| formula | case | functional | transition-state Bader charge of the reacting Ru atom [e] | transition-state Bader charge of the reacting C atom [e] | transition-state Bader charge of the reacting H atom [e] |
|---|---|---|---|---|---|
| clean ruthenium (0001) surface | reaction HfCp(NMe2)3 → C11H22HfN3* + H* (by C-H scission; HfCp(NMe2)3 = (cyclopentadienyl)tris(dimethylamido)hafnium) at a full inhibitor layer of aniline (bound by aniline → C6H6N* + ½ H2; 1.9 per nm²), supercell area of 1.57 nm² | r²SCAN+rVV10 | 0.06 | -0.27 | -0.02 |